At the r²SCAN level, itsiite (Ba2CaSi4B2O14) shows a magnetic moment of 0.00 Bohr magnetons per atom.

At the HSE06 level, Mg2SeS (space group R3m) shows a computed smallest direct gap of 3.73 eV.

According to r²SCAN, the (112) surface of DyPt2Si2 (space group I4/mmm) has a surface energy of 1.40 J/m².

According to r²SCAN, the (101) surface of Sr3MnTiO7 (space group I4mm) has a surface energy of 1.34 J/m².

At the r²SCAN level, TbPt3Zn2 (space group P63/mmc) (remark: 4f moments left out) shows a magnetic moment of 0.00 Bohr magnetons per atom.

At the PBEsol level, Nb6PdPt (space group Pm-3) shows an E_f of -0.30 eV atom⁻¹.

At the HSE06 level, Mg4CdSe5 (space group R3m) shows an E_f of -1.28 eV atom⁻¹.

According to r²SCAN, alpha-cesium monoantimonide has a modulus of elasticity in shear of 5 GPa and a modulus of elasticity in tension of 13 GPa.

At the QSGW with the vertex level, Cd2ZnTe2Se (space group P3m1) shows a fundamental gap from vertex-corrected quasiparticle self-consistent GW of 1.67 eV and a vertex-corrected QSGW direct band gap of 1.67 eV.

At the r²SCAN level, LaPt3Si (space group P4mm) shows a modulus of elasticity in shear of 56 GPa and a modulus of elasticity in tension of 150 GPa.

According to r²SCAN, MgSi7P10 (space group P1) has an E_f of -0.19 eV atom⁻¹.

According to r²SCAN, NaSrNiH6 (space group F-43m) has a compression modulus of 41 GPa.

At the r²SCAN level, Ho2NiSi (space group P21/m) (remark: 4f moments left out) shows a magnetic moment of 0.00 Bohr magnetons per atom.

At the r²SCAN level, Sm3Lu (space group P63/mmc) shows a compression modulus of 38 GPa.

At the r²SCAN level, K6Si2OS6 (space group P21/c) shows a compression modulus of 23 GPa.

According to PBEsol+DMFT at 600 K with a fixed double counting, paramagnetic, V2Cr2C3 (space group C2/m) has a DMFT-calculated electronic gap of the paramagnet of 0.0 eV, a mass renormalisation factor within DMFT of 1.33, a γ_DMFT per f.u. of 17.0 mJ/(mol K²), a DMFT instantaneous local magnetic moment of 1.977 μ_B and a long-time local moment from DMFT of 0.36 μ_B.

According to r²SCAN, CsSbO2 (space group C2/c) has a calculated density of 4.94 g/cm3, a ΔE vs. competing phases of -37 meV atom⁻¹ and a cohesion energy of 3.86 eV atom⁻¹.

According to r2SCAN+rVV10, Ca7Sb3N2 (space group I4/mmm) has a modulus of elasticity in shear of 35.3 GPa and a modulus of elasticity in tension of 88 GPa.

According to r2SCAN+U, the (210) surface of Ni2SiO4 (space group Fd-3m) (remark: may be polar) has a surface energy of 1.86 J/m².

At the r²SCAN level, Sc2SnTe (space group R-3m) shows an atomic volume of 25.8 A^3/atom.

According to r²SCAN, the (101) surface of Ti3Mo2Si3 (space group Amm2) has a surface energy of 2.09 J/m².

At the r2SCAN+rVV10 level, Zr3Te2S4 (space group P3m1) shows a modulus of elasticity in shear of 21 GPa and a modulus of elasticity in tension of 52 GPa.

According to r²SCAN, TaNiPt2 (space group I4/mmm) has a modulus of elasticity in shear of 120 GPa and a modulus of elasticity in tension of 314 GPa.

At the r²SCAN level, the (211) surface of DyV2Ga4 (space group I4/mmm) shows a WF of 4.14 eV.